Simulation summary

We ran DFT-LDA on Bh CoPt (space group P-6m2) (at 8 GPa) and found that its DOS within ~0.2 eV of EF is 0.977 states/eV per atom, its average Fermi velocity is 3.691 10⁵ m/s, its near-EF spin polarization is -62.35 % and its maximum local spin moment is 1.828 μB. Experiment gives CoPt (CuAuI type, P4/mmm) at ambient pressure an ordered moment of 1.6 μB (for Co, ordered).

We ran DFT (PBEsol) on monoclinic In₄PO₄I (space group C2/m) and found that its DOS within ~0.2 eV of EF is 0.315 states/eV per atom.

We ran revPBE on orthorhombic FeNiCdZn (space group Pmm2) (under biaxial strain of +1.2% in the (001) plane) and found that its DOS within ~0.2 eV of EF is 0.638 states/eV per atom, its average Fermi velocity is 3.344 10⁵ m/s, its near-EF spin polarization is -51.01 % and its maximum local spin moment is 2.762 μB.

When Nb (under biaxial strain of +1% in the (001) plane) is calculated with DFT (PBEsol), the DOS within ~0.2 eV of EF is 1.501 states/eV per atom, the average Fermi velocity is 5.623 10⁵ m/s, the E(ε) − E(0) is 2.130 meV atom⁻¹ and the average in-plane stress (σxx + σyy)/2 (tensile > 0) is 2.427 GPa.